## Fe-Ir compound Fe3Ir (Pmmn)
r²SCAN results
remark: metallic, and in good metals electrons carry most of the heat
bulk over shear modulus: 2.60
longitudinal sound speed: 4.86 km/s
transverse sound speed: 2.45 km/s
mean sound speed: 2.75 km/s
Debye temperature: 352 K
minimum lattice thermal conductivity: 1.0 W/(m K)

## half-Heusler AsCoTi
r²SCAN results
bulk over shear modulus: 1.77
longitudinal sound speed: 6.66 km/s
transverse sound speed: 3.78 km/s
mean sound speed: 4.20 km/s
Debye temperature: 515 K
minimum lattice thermal conductivity: 1.3 W/(m K)